Computed values

Task: estimate the a fit to the RPA's screening (on r2SCAN's bands) result for Bi3SbS6 (P21/m).
Answer: screening parameter μ 1.21 Å⁻¹

Task: estimate the a fit to the RPA's screening (on r2SCAN's bands) result for MgAl₂Ta₂WN₆ (Cmcm, #63).
Answer: screening parameter μ 1.49 Å⁻¹

Q: What does a fit to the RPA's screening (on r2SCAN's bands) give for Ga2Al4O9 (P3c1)?
A: The screening parameter μ is 1.49 Å⁻¹.

Q: What does a fit to the RPA's screening (on r2SCAN's bands) give for Li2TiS3 (C2/m)?
A: The screening parameter μ is 1.27 Å⁻¹.

Q: What does a fit to the RPA's screening (on r2SCAN's bands) give for BaLuHO₂ (P4/mmm, #123)?
A: The screening parameter μ is 1.37 Å⁻¹.

Task: estimate the a fit to the RPA's screening (on r2SCAN's bands) result for Ba₂PdH₄ (Pnma, #62).
Answer: screening parameter μ 1.22 Å⁻¹

Task: estimate the a fit to the RPA's screening (on r2SCAN's bands) result for Mg₃HgBe₄Te₈ (P4̄, #81).
Answer: screening parameter μ 1.15 Å⁻¹

Task: estimate the a fit to the RPA's screening (on r2SCAN's bands) result for GeSiB₆ (Imma, #74).
Answer: screening parameter μ 1.37 Å⁻¹

Task: estimate the a fit to the RPA's screening (on r2SCAN's bands) result for Ag3ZnO4 (R-3m).
Answer: screening parameter μ 1.18 Å⁻¹

Task: estimate the a fit to the RPA's screening (on r2SCAN's bands) result for SnS (tin monosulfide) (R3, #146).
Answer: screening parameter μ 1.20 Å⁻¹

Q: What does a fit to the RPA's screening (on r2SCAN's bands) give for KTaSe3 (Pnma)?
A: The screening parameter μ is 1.18 Å⁻¹.

Task: estimate the a fit to the RPA's screening (on r2SCAN's bands) result for AlSi₂C₂N (P3m1, #156).
Answer: screening parameter μ 1.41 Å⁻¹

Task: estimate the a fit to the RPA's screening (on r2SCAN's bands) result for AgIn₂PN₄ (Pmn2₁, #31).
Answer: screening parameter μ 1.40 Å⁻¹

Q: What does a fit to the RPA's screening (on r2SCAN's bands) give for Tl2HgCdInTa3O14 (C2/c)?
A: The screening parameter μ is 1.36 Å⁻¹.

Task: estimate the a fit to the RPA's screening (on r2SCAN's bands) result for TlHg3TiTa3O14 (R-3m).
Answer: screening parameter μ 1.38 Å⁻¹

Task: estimate the a fit to the RPA's screening (on r2SCAN's bands) result for Ba2AgP (R-3m).
Answer: screening parameter μ 1.09 Å⁻¹

Q: What does a fit to the RPA's screening (on r2SCAN's bands) give for Mg₃Be₄Te₇ (P2₁, #4)?
A: The screening parameter μ is 1.16 Å⁻¹.

Task: estimate the a fit to the RPA's screening (on r2SCAN's bands) result for LiGaO₂ (lithium gallate) (Pnma, #62).
Answer: screening parameter μ 1.49 Å⁻¹

Q: What does a fit to the RPA's screening (on r2SCAN's bands) give for Sr3As4 (Fdd2)?
A: The screening parameter μ is 1.18 Å⁻¹.

Q: What does a fit to the RPA's screening (on r2SCAN's bands) give for MgZnGaS₃Cl (Pc, #7)?
A: The screening parameter μ is 1.23 Å⁻¹.